DFT results

Q: What does DFT-r2SCAN give for BBe5Ni6 (Cmmm)?
A: The number of electrons in occupied 3d states per Ni atom is 8.8, the centre of gravity of the occupied Ni 3d states with respect to the Fermi energy is -2.76 eV, the number of electrons in occupied 2p states per B atom is 2.6 and the centre of gravity of the occupied B 2p states with respect to the Fermi energy is -5.09 eV.

Task: estimate the DFT-r2SCAN result for BGe3Nb5 (P63/mcm).
Answer: abs(C_Q) for B 0.610 MHz and position of the highest-frequency peak in the boron NQR spectrum 0.305 MHz

Task: estimate the DFT-r2SCAN result for BaCl2F8 (I-4).
Answer: energy above the convex hull 0.0 meV atom⁻¹, cohesive energy (E_coh) 2.71 eV atom⁻¹ and mass density 3.45 g/cc

Q: What does DFT-r2SCAN give for Ta4CoAl (P4/mcc)?
A: The unscreened Drude plasma energy is 2.66 eV, the minimum Drude plasma frequency over polarization directions is 2.54 eV, the energy of the lowest plasmon mode is 20.00 eV, the solar energy absorption of an opaque layer is 43 %, the daylight transmission at 10 nm thickness is 21 % and the spectral width of the indefinite-permittivity range is 0.00 eV.